Calculated properties

compound & space group & system & method & remark & result \\
\hline
a bilayer of WSiGeN4 (N-Ge-N-W-N-Si-N from the bottom) on WSiGeN4 (N-Si-N-W-N-Ge-N from the bottom) sliding from AbBcBbA BaAcAaB to AbBcBbA CbBaBbC stacking & - & sites lettered from the bottom, anions in capitals & r²SCAN+rVV10 & not checked against measurements & peak interlayer shear stress (out of AbBcBbA BaAcAaB stacking) 1152 MPa \\
an extra Zr atom in amorphous WSi2 & - & relaxed from the largest voids, mean over sites & r²SCAN & this method missed its lab check; a learned potential made the glass; the glass settled further at some sites; single hops understate the barrier to diffusion & single-hop diffusion barrier, easiest hop 1.69 eV; E_sol at the TS of the minimum-barrier hop (vs. bulk Zr) 0.46 eV \\
aluminum nitride (AlN) & - & sodium atom occupying an aluminum lattice site, net spin 1 μB at charge -1 and 0 μB at charge -2 & r²SCAN & this method missed its lab check & transition level ε(-2/-1) measured from the VBM 1.38 eV; transition level ε(-2/-1) measured down from the CBM 3.52 eV \\
indium phosphide (InP) & - & carbon atom occupying a phosphorus lattice site complexed with a carbon atom occupying a phosphorus lattice site, charge +1, spin 1/2, about Cs symmetry, nucleus: P with 4 In at 2.54 to 2.60 Å, 2.56 Å from the atom with the most spin, mean of 2 alike & PBEsol on HSE06 geometries & this charge is never the stable one & atomic spin population (Voronoi partitioning) 0.045 electrons \\
HF-promoted hydrolysis of the Si-O linkage of Si(OH)₃-OH in water & - & 3 further explicit waters, etchant at 1 mol/L, associative path & DLPNO-CCSD(T)/CBS//B3LYP-D4 plus ωB97M-V/SMD solvation & this method missed its lab check; in ωB97M-V/SMD it lies below a neighboring minimum, so is no barrier from that side & ΔG of TS2 vs. separated reactants (H transfer, 25 °C) 83.4 kJ mol⁻¹; relative Gibbs energy of the third transition state (hydrogen transfer, 25 °C, separated reactants = 0) 82.1 kJ mol⁻¹; G(TS4) − G(separated reactants) for Si–O cleavage with H transfer at 25 °C 67.8 kJ mol⁻¹ \\
rutile germanium dioxide & - & nitrogen atom occupying an oxygen lattice site complexed with a nitrogen atom occupying an oxygen lattice site, charge -1, spin 1/2, about C1 symmetry, nucleus: Ge with 5 O at 1.87 to 1.93 Å and 1 N at 1.90 Å, 1.9 Å from the atom with the most spin & HSE & the isotropic part lacks core polarization & isotropic component of the germanium-73 hyperfine tensor 19.0 MHz; anisotropic ⁷³Ge hyperfine coupling constant b (A∥ = a + 2b) 0.47 MHz \\
clean Si(001)-(2×1) & - & reaction Bi (adatom) + Si (top layer) → Bi (top layer) + Si (adatom) (an adatom's exchange into the top layer), 2.36 nm² cell & r²SCAN+rVV10 & - & zero-point energy correction to the activation energy -0.04 eV; change in zero-point energy on reaction -0.01 eV \\
gaseous Ni(acac)2 & - & name: bis(acetylacetonato)nickel & G0W0@ωB97X-D3(BJ)//ωB97X-D3(BJ) & not checked against measurements; a ground state's spin is unsure; spin-contaminated & binding energy of occupied level 1, counted from the highest, with levels of like energy grouped 8.1 eV; binding energy of occupied level 2, counted from the highest, with levels of like energy grouped 8.8 eV; binding energy of occupied level 3, counted from the highest, with levels of like energy grouped 8.9 eV; binding energy of occupied level 4, counted from the highest, with levels of like energy grouped 9.2 eV; binding energy of occupied level 5, counted from the highest, with levels of like energy grouped 9.7 eV; binding energy of occupied level 6, counted from the highest, with levels of like energy grouped 9.8 eV \\
(111) face of bare iridium & - & ordered monolayer of the carboxylic acid C12H22O2 (R-COOH → RCOO* + ½ H2, R = undec-10-enyl), 4.49 molecules per nm², 2 per cell & optB88-vdW on rev-vdW-DF2 geometries & not checked against measurements; a thicker slab probably binds a little more strongly & energy change per molecule on reaction of the gas with the uncoated surface (negative if energy is released) -2.02 eV \\
the reaction Al(C2H5)2(acac)* → Al(C2H5)2* + acac* on Al-terminated Ni2Al3(10-11) & - & acac: acetylacetonate & rev-vdW-DF2 & this method missed its lab check; no saddle was found on the path & forward barrier on the proposed reaction coordinate, measured from the adsorbed reactant 1.07 eV; top of the proposed energy profile, with the gas-phase reactant as the zero of energy -1.70 eV \\
rutile TiO2 & P42/mnm & Al on Ti's site, net spin 1 μB at charge 0 and 0 μB at charge -1 & HISS + one-dimensional multiphonon theory with HSE06 coupling & depends on the cell's size; other routes probably dominate; such values missed their lab check badly, and real capture can be far faster & direct nonradiative multiphonon electron capture cross section at T = 300 K, initial charge state 0 1.3e-24 cm² \\
gaseous AsHI & - & name: hydridoiodoarsenic & binary-encounter-Bethe (BEB) theory on G0W0 levels//ωB97X-D3(BJ) & not checked against measurements & total electron-impact ionization cross section Q_ion(10 eV) 0.253 Å²; total electron-impact ionization cross section Q_ion(12 eV) 1.35 Å²; total electron-impact ionization cross section Q_ion(15 eV) 3.43 Å²; total electron-impact ionization cross section Q_ion(20 eV) 6.07 Å²; total electron-impact ionization cross section Q_ion(30 eV) 9.04 Å²; total electron-impact ionization cross section Q_ion(50 eV) 10.5 Å² \\
monolayer of MoS2, then modified (S replaced by 2 O: 2.9 per nm²) & - & recoil ejection of SO2 from the surface, kick along the outward normal to the group SO2 as a whole with ligands that it shared with its neighbours, which has 1 S-O and 1 O-Mo bonds to the surface and whose S lies 0.87 Å below the highest atom, 1.40 nm² cell at 0 K & r²SCAN molecular dynamics & not checked against measurements; may be off, as the trajectory didn't conserve energy well & kinetic energy left in the outward centre-of-mass motion of SO₂ once free of the surface, estimated for a recoil of 2.577 eV 0.31 eV \\
As vacancy near the heterointerface of In₀.₅Al₀.₅As grown pseudomorphically on In₀.₅Ga₀.₅As(001) & - & 6.6 Å into the In0.5Ga0.5As from interface 1, at a site bonded to 2 Ga + 2 In & HSE & one site in one model; this method missed its lab check & one third of the trace of the 69Ga hyperfine tensor A, atom with the most spin, charge state 0 1939.7 MHz \\
CH₃-saturated Si(111), one CH₃ per top Si & - & one impact of a neutral 50 eV Ar atom, incident along the normal, aimed at a point 0.1 Å from the highest Si atom, on a line that passes 0.96 Å from H 2.3 Å above the top and 0.99 Å from H 2.3 Å above the top, slab at 0 K, depths below the host's highest atom, negative above it & r²SCAN molecular dynamics & one trajectory, not a mean & kinetic energy carried by the projectile 28 fs into the trajectory 6.55 eV; kinetic energy carried by the projectile 40.7 fs into the trajectory 4.11 eV; kinetic energy carried by the projectile 73.4 fs into the trajectory 1.61 eV; kinetic energy carried by the projectile 143.6 fs into the trajectory 0.45 eV; kinetic energy carried by the projectile 224.1 fs into the trajectory 0.07 eV; kinetic energy carried by the projectile 304.7 fs into the trajectory 0.55 eV \\
the reaction Hf(cyclo[CCHCHCHCH])Cl* → HfCl* + cyclo[CCHCHCHCH]* on Hf/N-terminated HfN(100) & - & - & rev-vdW-DF2 & this method missed its lab check; the saddle is mainly another motion than the bond's breaking & E_TS − E_IS, with the adsorbed reactant as initial state 2.29 eV \\